Computed values

Within GGA-PBEsol, trinickel aluminide (Pm-3m) (Cu3Au-type (L1_2), tensile loading in the [100] direction, zero transverse and shear stresses) is found to have a dilatation at 1% applied strain in tension of 0.3 %, a dilatation at 2.5% applied strain in tension of 0.7 %, a dilatation at 5% applied strain in tension of 1.5 %, a dilatation at 7.5% applied strain in tension of 2.4 % and a dilatation at 10% applied strain in tension of 3.5 %. Within r²SCAN, BaZrO3 (Pm-3m) (cubic perovskite structure, in tension along [111], other stresses relaxed) (remark: past the first instability in r2SCAN) is found to have a dilatation at 52.5% applied strain in tension of 31.5 %, a dilatation at 55% applied strain in tension of 33.3 % and a dilatation at 57.5% applied strain in tension of 34.9 %. Within GGA-PBEsol, nickel (Fm-3m) (under [211] uniaxial tensile stress) is found to have a dilatation at 1% applied strain in tension of 0.4 %, a dilatation at 2.5% applied strain in tension of 1.1 %, a dilatation at 5% applied strain in tension of 2.3 % and a dilatation at 7.5% applied strain in tension of 3.4 %. An ordered alloy with Se on 1 of 16 Cu sites in Cu (Fm-3m) (neutral Cu15Se cell of symmetry Im-3m, in tension along [110], other stresses relaxed) was studied in r²SCAN, where its dilatation at 8.8% applied strain in tension equals 1.5 %, its dilatation at 9.4% applied strain in tension equals 1.5 % and its dilatation at 10% applied strain in tension equals 1.5 %. Within r²SCAN, a periodically ordered alloy containing 1 C_Al per 8 Al lattice sites in aluminum nitride (P6_3mc) (wurtzite-derived Al7CN8 supercell, neutral, Cm, under (10-10)[-12-10] shear, other stress components fully relaxed) (remark: the cell distorts with no load, and only one orientation of that was followed) is found to have a relative volume change at 19% shear strain of -1.3 %, a relative volume change at 21% shear strain of -1.8 % and a relative volume change at 24.5% shear strain of -4.4 %. tungsten carbide (P-6m2) (WC prototype, isotropic in-plane tensile strain in (0001), out-of-plane dimension relaxed) was studied in r²SCAN, where its change in volume when biaxially strained by 12% equals 21.3 % and its change in volume when biaxially strained by 14% equals 25.1 %. Ru2Al3 (I4/mmm) (Os2Al3-type structure, in shear on (010) along [100], other stresses relaxed) was studied in r²SCAN (remark: past the first instability in r2SCAN), where its relative volume change at 24.5% shear strain equals 5.0 %, its relative volume change at 28% shear strain equals 6.3 %, its relative volume change at 31.5% shear strain equals 7.8 %, its relative volume change at 32.4% shear strain equals 8.2 %, its relative volume change at 33.2% shear strain equals 8.5 % and its relative volume change at 34.1% shear strain equals 9.0 %. Within r²SCAN, a periodically ordered alloy containing 1 Sc_W per 16 W lattice sites in tungsten (Im-3m) (W15Sc cell in Pm-3m, no net charge, uniaxial-stress tension in [100], other stress components zero) is found to have a dilatation at 15% applied strain in tension of 5.6 %, a dilatation at 17.5% applied strain in tension of 6.0 % and a dilatation at 20% applied strain in tension of 6.3 %. Within r²SCAN, an ordered alloy with Si on 1 of 16 Ge sites in Ge (Fd-3m) (neutral Ge15Si cell of symmetry R3m, in tension along [111], other stresses relaxed) is found to have a dilatation at 1% applied strain in tension of 0.6 %, a dilatation at 2.5% applied strain in tension of 1.8 %, a dilatation at 5% applied strain in tension of 3.7 %, a dilatation at 7.5% applied strain in tension of 5.7 %, a dilatation at 10% applied strain in tension of 7.8 % and a dilatation at 12.5% applied strain in tension of 10.1 %. Within r²SCAN, ZnO (P63mc) (wurtzite structure, in compression along [2-1-10], other stresses relaxed) (remark: past the first instability in r2SCAN) is found to have a change in volume when compressed to 14% strain of -6.4 %, a change in volume when compressed to 16% strain of -7.7 %, a change in volume when compressed to 18% strain of -9.1 %, a change in volume when compressed to 20% strain of -10.5 %, a change in volume when compressed to 22% strain of -12.0 % and a change in volume when compressed to 24% strain of -13.6 %.